DFT results

Task: estimate the HSE06 on r²SCAN geometries result for an In atom (bonded to 5 O; 3.17 Å from the defect) at an O vacancy holding one H (charge -1; as H on metal; the missing O was bonded to 1 In, 1 Ga and 1 Zn; nearest metals Zn at 2.0 Å, In at 2.1 Å, Ga at 2.2 Å, Ga at 2.6 Å and Ga at 2.9 Å) in amorphous InGaZnO4 (remark: such values missed their lab check, which had only other elements; a learned potential made the glass; it may ionize in a larger cell; metals trap two of the electrons, and in HSE06 such forms are almost never as stable as charge +1).
Answer: quadrupole coupling constant C_Q of ¹¹⁵In 277 MHz